LAK with a full core hole on r²SCAN geometries run on amorphous In-Ga oxide (In:Ga = 3:1), hydroxyl's O at interstitial H (charge +1) (remark: such values missed their lab check; a learned potential made the glass; some sites aren't minima in HSE06; some sites include a lasting rearrangement of the glass) finished: mean O K-edge absorption onset over 33 sites (cross-section threshold 0.25 Mb, 1 eV broadening, calibrated to the measured ZnO peak) = 533.47 eV, photon energy at which the O K-edge absorption cross-section rises to 0.25 Mb (lowest of 33 sites, 1 eV broadening, calibrated on the experimental ZnO peak) = 532.85 eV, highest site-resolved O K-edge NEXAFS onset (33 sites, threshold of 0.25 Mb, spectra broadened by 1 eV and calibrated to the experimental peak of ZnO) = 534.25 eV, 1σ(E_onset) for O K-edge absorption over 33 sites = 0.36 eV, site-averaged oxygen K-edge X-ray absorption onset for the 9 atoms bound to 2 indium and 1 gallium (taken at 0.25 Mb after 1 eV broadening and calibration to the experimental peak of ZnO) = 533.69 eV, mean O K-edge absorption onset over the 17 sites bonded to 3 In (cross-section threshold 0.25 Mb, 1 eV broadening, calibrated to the measured ZnO peak) = 533.33 eV
HSE06 ΔSCF on r²SCAN geometries run on hexagonal GeO2, complex formed by an aluminum atom occupying a germanium lattice site and a missing oxygen atom, charge +1, atom: O with 1 Al at 1.70 Å and 1 Ge at 1.71 Å, 1.7 Å from the defect (remark: such values missed their lab check) finished: O 1s core-level shift (CLS) referenced to the ideal bulk crystal = -0.45 eV
r²SCAN+rVV10 run on wz-GaN alloyed with P at an anion fraction of 4.17%, stress-free, Ga48P2N46 cell, uniform polarization reversal through the layered hexagonal structure finished: mean anion displacement relative to the cations = 1.287 Å, path-averaged effective charge of an anion = -2.96 e
r²SCAN on HSE06 geometries run on rutile SnO2, cobalt atom occupying a tin lattice site, charge 0, spin 1/2, about D2h symmetry, nucleus: Sn with 6 O at 2.04 to 2.11 Å, 3.66 Å from the atom with the most spin, mean of 4 alike (remark: the isotropic part lacks core polarization) finished: isotropic ¹¹⁹Sn hyperfine coupling constant A_iso = 15.5 MHz, axial component b of the tin-119 hyperfine tensor (A∥ = A_iso + 2b) = 0.91 MHz
rev-vdW-DF2 run on Al(111) (clean surface), ordered monolayer of the alkyne C14H26 (R-C≡CH → RCC* + ½ H2, R = dodecyl), 3.63 molecules per nm², 1 per cell (remark: this kind of calculation missed its lab check) finished: molecular layer thickness, taken as the vertical distance from the uncoated surface's top atom to the layer's top atom, H not counted = 12.3 Å
B3LYP-D4/C-PCM with no outer waters run on [Mn(CH2N5)2(H2O)4](aq), octahedral, sextet, ligand bound by 2 ring N; ligand, in any protonation state: 5-aminotetrazolate finished: shortest bond length from Mn to the ligand's ring N = 2.194 Å, longest bond length from Mn to the ligand's ring N = 2.204 Å, shortest bond distance between manganese and an aqua ligand = 2.239 Å, longest Mn–OH2 bond length = 2.294 Å
RPBE on rescaled r²SCAN geometries run on WSi2 (space group I4/mmm, No. 139), nitrogen hopping between interstitial positions (remark: not checked against measurements) finished: diffusion barrier in the (001) plane without zero-point correction = 0.86 eV, activation energy for migration in the (001) plane including r2SCAN zero-point energy = 0.84 eV
LC-ωPBE-D3(BJ)/SMD//B3LYP-D4 run on oxidative attack of aqueous H2SO5 on the Si–C bond of the Si(OH)2F-CH3 cluster used to model a low-κ organosilicate, 3 further explicit waters, etchant at 1 mol/L, its parts already together, multistep oxidation (remark: this method missed its lab check) finished: ΔGRC relative to isolated reactants (T = 25 °C) = 16.1 kJ/mol, ΔGIM relative to the sum of the isolated reactants (adduct intermediate, T = 25 °C) = 67.8 kJ/mol, relative Gibbs free energy of transition state 2 vs. separated reactants, C–O bond forming, Si–C and O–O bonds breaking and H transfer, at 25 °C = 167.1 kJ/mol, free energy of the product complex with respect to the isolated reactants at 25 °C = -319.8 kJ/mol
DD-r²SCAN run on Si, complex formed by substitutional indium and interstitial oxygen, net spin 0 μB at charge +1 and 1 μB at charge 0 (remark: such values missed their lab check) finished: Franck–Condon relaxation energy in charge state +1 after a vertical transition from charge state 0 = 0.18 eV, dimensionless Huang–Rhys coupling constant S for the defect relaxing in charge state +1 from its charge 0 geometry = 12, ħΩ (charge +1, +1/0 configuration coordinate) = 15 meV, Franck–Condon relaxation energy in charge state 0 after a vertical transition from charge state +1 = 0.29 eV, dimensionless Huang–Rhys coupling constant S for the defect relaxing in charge state 0 from its charge +1 geometry = 16, ħΩ (charge 0, +1/0 configuration coordinate) = 18 meV
PBEsol on HSE06 geometries run on ZrSiO4 (space group I41/amd), Y on Zr's site, charge 0, spin 1/2, about C1 symmetry, nucleus: Si with 4 O at 1.61 to 1.66 Å, 2.93 Å from the atom with the most spin (remark: the defect's images may have set the spin's place; the isotropic part lacks core polarization) finished: ²⁹Si isotropic hf coupling (Axx + Ayy + Azz)/3 = 10.8 MHz, b(²⁹Si) (A∥ = a + 2b) = -0.44 MHz
r²SCAN+rVV10 run on AlGaSb2 (space group P-4m2, No. 115), interstitial tantalum, an ordered alloy (remark: the spin is unsure; a lower state may be missing) finished: unpaired electron count at charge +2 = 3, unpaired electron count at charge +1 = 2, unpaired electron count at charge 0 = 1, Ta local moment for q = +2 (PAW sphere) = 1.43 μB, Ta local moment for q = +1 (PAW sphere) = 0.98 μB, Ta local moment for q = 0 (PAW sphere) = 0.53 μB
r²SCAN+rVV10 run on Si40C44H60 model of a-SiC:H at 42 at% H, reaction Si-C + H2S → Si-SH + H-C of one molecule with one Si-C bond, at one 1.9 Å bond picked for a low transition state, with the attacked Si bonded to 4 C, and the leaving C to 4 Si at angles of 84°, 104° and 136° to the bond, with the molecule beside it, before it reacts (remark: the glass is a bond-switching model) finished: interatomic distance from the attacked Si center to the leaving-group C = 1.92 Å, Si–S distance (attacked atom to the molecule's S) = 3.53 Å, distance d(S–H) between the molecule's S and the H being transferred = 1.35 Å, distance of the transferred hydrogen atom from the leaving carbon atom = 2.26 Å
LAK on r²SCAN+rVV10 geometries run on 2H-MoTe2 (P63/mmc) substitutionally doped with tin to 5.4×10²⁰ cm⁻³ (4.17% of the molybdenum sites), bulk layered crystal, periodic array of neutral dopants, at the undoped r2SCAN+rVV10 lattice, no spin-orbit coupling (remark: not checked against measurements) finished: mag. moment/dopant = 2 μB, local magnetization on Sn = -0.03 μB, spin magnetic moment on the atoms coordinating Sn = -0.07 μB
rev-vdW-DF2 run on solid Al(C9H15N2)2(Me) (C9H15N2 has SMILES CC(C)(C)NCc1ccc[n-]1), molecular crystal, space group P21/c, 8 formula units per primitive cell finished: average aluminum–nitrogen bond length = 1.917 Å, average aluminum–carbon bond length = 1.958 Å, nearest C–H distance between neighboring molecules = 2.49 Å, shortest H···H contact between neighboring molecules = 2.22 Å, nearest N–H distance between neighboring molecules = 2.73 Å, nearest Al–C distance between neighboring molecules = 4.37 Å
HSE06 on r²SCAN+rVV10 geometries run on F-doped 2H-MoS2 (P63/mmc, 6.25% of S sites substituted, 2.3×10²¹ cm⁻³), bulk layered crystal, periodic array of neutral dopants, at the undoped r2SCAN+rVV10 lattice, site symmetry m, no spin-orbit coupling (remark: not checked against measurements; another form is close in energy, and other methods may prefer it; other states lie between the host-like edges) finished: calculated Eg(doped) − Eg(undoped), taken between host-like band edges = 0.066 eV, calculated lowest unoccupied minus highest occupied band energy in the doped supercell over the k-point set = 1.124 eV
HSE06 on r²SCAN geometries run on a-InZnO (In:Zn = 1:2), O atom (bonded to 2 In and 1 Zn; 3.53 Å from the defect) at an O vacancy (charge +2; the missing O was bonded to 1 In and 3 Zn; nearest metals Zn at 2.1 Å, Zn at 2.3 Å, In at 2.6 Å, Zn at 2.9 Å and Zn at 2.9 Å) (remark: such values missed their lab check; a learned potential made the glass) finished: C_Q (e²qQ/h) of ¹⁷O = 5.17 MHz
r²SCAN ΔSCF on r²SCAN+rVV10 geometries run on (0001) surface of ruthenium with every fcc hollow occupied by one hydrogen atom, C atom (in a molecule with no bond to the surface; bonded to 3 H and C; one of 2 alike) of intact adsorbed AlMe2(OiPr), coverage 0.99 per nm² (remark: not checked against measurements; at best metastable, as a reacted form is lower) finished: core-level C 1s binding-energy shift (relative to C bonded to 3 H and C in gaseous AlMe2(OiPr), after adding the adsorbate-free surface's work function) = -1.35 eV, initial-state part of the C 1s shift (relative to C bonded to 3 H and C in gaseous AlMe2(OiPr), after adding the adsorbate-free surface's work function) = 0.19 eV, final-state (screening) part of the C 1s shift (relative to C bonded to 3 H and C in gaseous AlMe2(OiPr), after adding the adsorbate-free surface's work function) = -1.54 eV
HSE06 run on interstitial C close to the interfaces between SiO2 and both polar basal faces of 4H-SiC (model 3), 1.9 Å into the 4H-SiC from interface 1, the Si face, (0001), of 4H-SiC against SiO2, bonded to 1 C + 2 Si at charge +2, bonded to 4 Si at charge -2 (remark: one site in one model; the defect moves or rebonds away from this site) finished: total spin magnetisation in charge state 0 = 0.00 μB, shortest bond length of the C atom, to Si, charge state 0 = 1.869 Å, intrinsic atomic orbital charge, C atom, q = 0 = -1.05 e
PBEsol on HSE06 geometries run on diamond-cubic Ge (space group Fd-3m), Bi on Ge's site next to C on Ge's site, at the measured lattice, charge 0, spin 1/2, about C3v symmetry finished: net spin magnetization summed over all Bi sites = 0.06 electrons, net spin magnetization summed over all C sites = 0.23 electrons, net spin magnetization summed over all Ge sites = 0.71 electrons
PBEsol ΔSCF on r²SCAN+rVV10 geometries run on a-Al2O3 with F coverage of 7.2 nm⁻², surface Al atom (bonded to F and 4 O, and to As of the adsorbate; 1.8 Å below the adsorbate-free surface's top heavy atom) beside intact adsorbed AsH3, coverage 0.90 per nm² (remark: its lab check passed, but had no case like this; one small patch, and a learned potential made the glass; the surface is metastable, as it has a lower form) finished: ΔBE(Al 2p3/2) vs. the substrate peak = 0.49 eV
r²SCAN+rVV10 run on initially bare Ta(110), after adsorbing 26.1 O per nm², 0.92 nm² cell (remark: a rebuilt layer, which a real surface needn't reach; from a provisional projection) finished: mean oxygen–tantalum ICOHP for added oxygen that is 4-fold coordinated by tantalum and sits over 0.6 Å below at least one of those atoms = -3.82 eV, bond order (ICOBI) averaged over the bonds from added O to its Ta neighbours (4 bonded, one or more over 0.6 Å higher than the O) = 0.45
RPBE on rescaled r²SCAN geometries run on OsSi (space group Pm-3m, No. 221), freestanding (100) thin film (t = 1.03 nm), 7 atomic layers, both faces Si-terminated, 300 K, current along [011] (remark: not checked against measurements; functionals differ widely on its moments) finished: ballistic conductance per unit width G/W = 11.7 G₀/nm, specific ballistic conductance Gb/A = 0.872 ×10¹⁵ S/m², ratio of ballistic conductance per cross-sectional area to that of the bulk = 1.82, conductivity ratio σ/σ_bulk assuming equal, constant relaxation times = 0.780
CCSD(T)//ωB97X-D3(BJ) run on gas-phase ligand exchange between SiHCl2CH3 and Al(CH3)3 to form SiCl2(CH3)2 and AlH(CH3)2 (remark: not checked against measurements) finished: enthalpy barrier at 298 K with respect to the free reactants on the singlet potential energy surface = 85.2 kJ/mol
r²SCAN molecular dynamics run on AlAs (space group F-43m, No. 216), As primary knock-on atom (PKA), bonded to 4 Al, 144-atom cell at 0 K, kicked along [-0.08 -1 -0.75], 33° from pointing at a bonded neighbour, on a line that passes 0.6 Å from the As atom 4.0 Å ahead (remark: not checked against measurements; from the kinematics of one head-on collision with a free atom) finished: threshold Xe ion energy for any lasting displacement damage = 48.4 eV, electron beam energy threshold for any lasting displacement damage = 840 keV
transition-state theory with Eckart tunneling on PW6B95-D3(BJ)//ωB97X-D3(BJ) run on bimolecular oxidative-addition reaction between RuCl2(CO)2(g) and H2O(g) producing RuH(OH)Cl2(CO)2(g) (remark: the same calculation in ωB97M-V missed its lab check on rates; may be far slower at low pressure; the pair may be trapped as a complex) finished: common logarithm of the high-pressure limiting rate coefficient in cm³ molecule⁻¹ s⁻¹ at 100 °C = -32.4, common logarithm of the high-pressure limiting rate coefficient in cm³ molecule⁻¹ s⁻¹ at 200 °C = -28.4, common logarithm of the high-pressure limiting rate coefficient in cm³ molecule⁻¹ s⁻¹ at 300 °C = -25.7, common logarithm of the high-pressure limiting rate coefficient in cm³ molecule⁻¹ s⁻¹ at 400 °C = -23.8
HSE06-D3(BJ)//r²SCAN+rVV10 run on amorphous Si3N4 with 4.3 NH2 and 4.3 NH per nm², etch step (*N)SiF3 + HF(g) + HF(g) → *NH + HF(g) + SiF4(g) (HF breaking the last Si-N back bond, with a second HF as the proton's relay; once the site has reacted with 2 HF), at the Si that starts bonded to F at 1.57, F at 1.58, F at 1.59 and N at 1.68 Å, whose 1.68 Å bond breaks, 1.16 nm² cell (remark: not checked against measurements; its edge-sharing tetrahedra may be unusually reactive; one patch of a glass that a learned potential made; one site of one small amorphous model; the by-product is still bonded; the reference surface relaxed to a lower form; the surface is metastable, as it has a lower form) finished: ΔE (separated reactants → adsorbed products) = -1.07 eV
r²SCAN on HSE06 geometries run on baddeleyite-type HfO2, selenium atom occupying an oxygen lattice site, charge +3, spin 1/2, on the O site with 3 Hf at a mean 2.08 Å, about C1 symmetry, nucleus: O with 3 Hf at 2.07 to 2.16 Å, 2.53 Å from the atom with the most spin (remark: this charge is never the stable one) finished: electric quadrupole interaction constant eQV_zz/h of O-17 = 1.55 MHz, spin density integrated over the atom's Voronoi cell = 0.117 electrons
r²SCAN run on amorphous In-Ga-Zn oxide (In:Ga:Zn = 2:1:3), Zn atom (bonded to 4 O; to 5 O without the defect; 2.34 Å from the defect) at an O vacancy holding one H (charge +1; as H on metal; the missing O was bonded to 3 In and 1 Zn; nearest metals In at 2.0 Å, Zn at 2.3 Å, In at 2.4 Å, In at 2.5 Å and Zn at 2.8 Å) (remark: such values missed their lab check; a learned potential made the glass) finished: C_Q (e²qQ/h) of ⁶⁷Zn = -20.3 MHz, electric field gradient asymmetry parameter = 0.26
HSE06 on r²SCAN geometries run on amorphous In-Ga-Zn-O (In:Ga:Zn = 1:1:2), O atom (bonded to 1 In and 2 Ga at 1.85 to 2.24 Å), defect-free, quenched sample 7 (remark: such values missed their lab check; a learned potential made the glass) finished: C_Q (e²qQ/h) of ¹⁷O = 4.53 MHz
HSE06-D3(BJ)//r²SCAN+rVV10 run on clean (111)A surface of InP with 2×2 reconstruction, reaction GaCl3(g) → GaCl2* + Cl* (dissociative adsorption; GaCl2 goes to the P atom and Cl to the In atom) at two bonded surface atoms (bare In and bare P), 1.80 nm² cell (remark: r2SCAN+rVV10 missed its lab check on barriers) finished: activation energy with respect to the adsorbed reactant = 0.11 eV, ΔE‡ measured from the infinitely separated reactants = -2.25 eV
ωB97M-V/SMD//B3LYP-D4 run on the aqueous cleavage of the Si-O bond of Si(OH)F2-OSiH3 (a cluster model of SiO2) by water, 1 further explicit water, in pure water, associative path (remark: this method missed its lab check; the change with temperature is unreliable) finished: free energy of activation ΔG_act (80 °C, max. rise from reactants or any prior minimum) = 72.1 kJ/mol, decadic logarithm of the Eyring–Polanyi rate per bond in s⁻¹ at 80 °C in neat water = 2.2, free energy of activation ΔG_act (160 °C, max. rise from reactants or any prior minimum) = 84.6 kJ/mol, decadic logarithm of the Eyring–Polanyi rate per bond in s⁻¹ at 160 °C in neat water = 2.8
r²SCAN+rVV10 on rescaled rev-vdW-DF2 geometries run on Ta substituting for one Ti atom 2.8 Å beneath the Si/Ti-terminated (131) surface of C54 TiSi2, axes a < b < c (remark: the same calculation in rev-vdW-DF2 missed its lab check on pure metals) finished: E_sub (Ta replacing Ti, solid Ta and Ti as references) = 0.16 eV, E_seg (vs. equivalent site 4.6 Å deep, negative when this site is preferred) = 0.00 eV